DFT results

With PET-OMAD-S (machine-learned potential), we obtain for MgCd₂S₃ (Immm) a bulk modulus of 79 GPa.
Calculations on ZnIn₂SnN₄ (I-4) with GGA-PBEsol yield a bulk modulus of 141 GPa.
Calculations on ScZnGaIn (Pmmm) with MACE-MPA-0 (machine-learned potential) yield a bulk modulus of 70 GPa.
Calculations on CuGaSTe (I212121) with PET-MAD-S 1.6 (machine-learned potential) yield a bulk modulus of 64 GPa.
With GGA-PBEsol, we obtain for Zr2InSn (P4/mmm) a bulk modulus of 106 GPa.
Calculations on YAu₂Zn₃ (P6/mmm) with SevenNet-l3i5 (machine-learned potential) yield a bulk modulus of 98 GPa.
With GGA-PBEsol, we obtain for ZrW₂Si₆ (C222) a bulk modulus of 196 GPa.
Calculations on MoAl₂ (Cmmm) with SevenNet-l3i5 (machine-learned potential) yield a bulk modulus of 139 GPa.
With PET-OMat-S (machine-learned potential), we obtain for ZnNi₂Ga (P4/mmm) a bulk modulus of 152 GPa.
Calculations on Hg₄SSe₂Te (Amm2) with GGA-PBEsol yield a bulk modulus of 50 GPa.
Calculations on LiPtIn₂ (Fm-3m) with PET-OMAD-S (machine-learned potential) yield a bulk modulus of 94 GPa.
Calculations on CaScNi₂Al₄ (Amm2) with GGA-PBEsol yield a bulk modulus of 89 GPa.